Crystal	Symmetry	Case	Functional	Remark	Magnetization M [μB per atom]	measured
trirutile Ta₂VO₆	-	-	r2SCAN+SOC	not the ground state	0.33	-
Fe₂InSi	P4/mmm	in the Fe₂AlSi lattice	WC	-	0.10	-
Fe₇Ni₂	P-3m1	+3.6% (0001) biaxial strain	rVV10	-	2.19	-
RuTi₂O₆	P312	(0001) biaxial strain, ε_∥ = +1.5%, ε_⊥ = 0	hybrid DFT (HSE06)	-	0.22	-
Li₁₄Mn₂O₉	P-3	+2% (0001) biaxial strain	hybrid DFT (HSE06)	-	0.40	-
Cu2CrGeSe4	I-42m	-	DFT (r2SCAN)	-	0.50	-
UAgP₂	I4/mmm	-	DFT (r2SCAN)	-	0.50	-
RuCl₂F₆	R-3	-	HSE12	-	0.22	-
Fe₂Ni	Immm	+2% (010) biaxial strain	DFT (r2SCAN)	doubtful: it relaxed to a cell whose proportions differ from the given one's by over 8%	2.17	-
PtNi3Cu2	P-3m1	-	DFT (PBEsol)	-	0.26	-
rhombohedral BiFeO₃	R3c	-	vdW-DF-C09	-	0.00	BiFeO3 (perovskite): saturation moment per atom = 0.01 μB (in a saturating field, 5 K, weak ferromagnetism of canted antiferromagnet, epitaxial film, SQUID magnetometry)
CeSF	P6₃/mmc	-	PBEsol+SOC	-	0.30	-